Calculations on Y5B2 [Cmmm] with r²SCAN yield a density of 4.50 g/cm³, an energy above competing phases of 95 meV/atom, a cohesive energy of 4.89 eV/atom and a states at Fermi level of 0.96 per eV per atom.